BeSiAsP (I212121); hybrid DFT (HSE06); calculated smallest valence-to-conduction band separation at the same k-point: 1.70 eV; calculated band gap including spin-orbit coupling: 1.42 eV; ρ: 3.36 g/cm3; energy above the convex hull of competing phases: 9 meV/atom